formula, case, theory, remark, result
SiCl2SiCl3 adsorbed on Si-terminated tetragonal MoSi2(112) precovered with 9.7 O per nm², 1.24 nm² cell, rev-vdW-DF2, the surface itself rearranges; the layer rearranges into a lower form than its reference; the layer has a lower arrangement that the search missed; the search may have missed a lower arrangement of the layer; may include a further rebuilding of the surface, net adsorbate charge (Bader partitioning of the electron density) -0.13 e; ΔWF on adsorption 0.10 eV; largest harmonic frequency of the adsorbed species 576 1/cm
Mo(N(CH3)2)2 adsorbed on Mo/N-terminated β-Mo2N(001), -, rev-vdW-DF2, -, net adsorbate charge (Bader partitioning of the electron density) -0.45 e; work function shift on adsorption at 1 adsorbate per 1.08 nm² -0.77 eV; largest harmonic frequency of the adsorbed species 3012 1/cm
Rh(111) with adsorbed CH3CHI, -, rev-vdW-DF2, "some starts fell apart, so it may be short-lived", net adsorbate charge (Bader partitioning of the electron density) 0.22 e; work function shift on adsorption at 1 adsorbate per 1.01 nm² -0.78 eV; largest harmonic frequency of the adsorbed species 3074 1/cm
"bis(1,4-di-tert-butyl-1,4-diazabutadiene)cobalt adsorbed on hydroxylated α-Al2O3(0001), with 15.3 bridging OH per nm²", "coverage 0.73 per nm², intact", r2SCAN+rVV10, -, Bader net charge on the adsorbed molecule or its fragments 0.02 e; vacuum-level change caused by the adsorbate 0.01 eV; unsigned net spin moment of the adsorbate by Hirshfeld population analysis 1.05 Bohr magnetons
cyclo[CH(SiCl)CHCHCHCH] adsorbed on Si-terminated PtSi(011) (axes b < a < c), -, rev-vdW-DF2, -, net adsorbate charge (Bader partitioning of the electron density) -0.78 e; work function shift on adsorption at 1 adsorbate per 1.58 nm² -0.33 eV; largest harmonic frequency of the adsorbed species 3099 1/cm
H2O on CH2CHCH2-precovered Mo(110) (2.7 CH2CHCH2/nm²), 1.12 nm² cell, rev-vdW-DF2, -, net adsorbate charge (Bader partitioning of the electron density) -0.07 e; ΔWF on adsorption -0.12 eV; largest harmonic frequency of the adsorbed species 3585 1/cm
benzotriazole adsorbed on amorphous SiO2 with 4.1 F per nm², "coverage 0.69 per nm², intact", r2SCAN+rVV10, "one small patch, and a learned potential made the glass; the surface is metastable, as it has a lower form", Bader net charge on the adsorbed molecule or its fragments 0.05 e; vacuum-level change caused by the adsorbate -0.46 eV
"SiH3(NiPr2)/wz-ZnO(10-10), hydroxylated (terminal OH: 3.0 nm⁻², bridging OH: 3.0 nm⁻², H2O: 3.0 nm⁻²)", "coverage 0.75 per nm², intact", r2SCAN+rVV10, "at best metastable, as a reacted form is lower in r2SCAN+rVV10", Bader net charge on the adsorbed molecule or its fragments 0.04 e; vacuum-level change caused by the adsorbate -0.19 eV
"1,3-dimethylimidazol-2-ylidene adsorbed on TiN(111), with a full layer of O in the places of the next N, and H on one O in three", "coverage 1.08 per nm², intact", r2SCAN+rVV10, "the search probably missed a loosely bound state; an idealized termination; at best metastable, as a reacted form is lower in r2SCAN+rVV10; a bond of the surface opens", "Bader net charge on the adsorbed molecule or its fragments 1.30 e; adsorbate-induced work-function shift, Δφ -2.04 eV"
B2H6 adsorbate on a clean bixbyite In2O3(111) slab, "coverage 0.56 per nm², intact", r2SCAN+rVV10, "at best metastable, as a reacted form is lower in r2SCAN+rVV10", Bader net charge on the adsorbed molecule or its fragments 0.01 e; vacuum-level change caused by the adsorbate -0.19 eV
OH adsorbed on amorphous HfO2 with 6.7 OH per nm², "coverage 0.84 per nm², intact", r2SCAN+rVV10, "one small patch, and a learned potential made the glass", Bader net charge on the adsorbed molecule or its fragments -0.71 e; vacuum-level change caused by the adsorbate 0.14 eV; unsigned net spin moment of the adsorbate by Hirshfeld population analysis 0.00 Bohr magnetons
Ir(EtCp)(chd) adsorbed on Ir(111) precovered with 1.2 (EtCp) per nm², "1.61 nm² cell, chd: 1,3-cyclohexadiene", rev-vdW-DF2, -, net adsorbate charge (Bader partitioning of the electron density) 0.09 e; ΔWF on adsorption -0.32 eV; largest harmonic frequency of the adsorbed species 3157 1/cm
COOH adsorbed on Al/Sc-terminated Al3Sc(111), -, rev-vdW-DF2, -, net adsorbate charge (Bader partitioning of the electron density) -1.32 e; work function shift on adsorption at 1 adsorbate per 1.16 nm² -0.08 eV; largest harmonic frequency of the adsorbed species 3573 1/cm
CF3COOH on clean CoSi2(111) with a Si-Co-Si trilayer termination, "coverage 0.91 per nm², intact", r2SCAN+rVV10, "distant slab atoms move, so it may depend on the cell's size; at best metastable, as a reacted form is lower in r2SCAN+rVV10", "Bader net charge on the adsorbed molecule or its fragments -1.60 e; adsorbate-induced work-function shift, Δφ -0.28 eV"
TiCl3 adsorbed on Si-terminated C54-TiSi2(111) precovered with 13.2 Si per nm², 1.36 nm² cell, rev-vdW-DF2, the search may have missed a lower arrangement of the layer, net adsorbate charge (Bader partitioning of the electron density) 0.04 e; ΔWF on adsorption 0.54 eV; largest harmonic frequency of the adsorbed species 427 1/cm
Co(PF3)2 adsorbed on Co/Si-terminated CoSi(100), -, rev-vdW-DF2, "a bond is so stretched that an adsorbate may be little more than its pieces; some starts fell apart, so it may be short-lived", net adsorbate charge (Bader partitioning of the electron density) -0.45 e; work function shift on adsorption at 1 adsorbate per 1.17 nm² 0.32 eV; largest harmonic frequency of the adsorbed species 822 1/cm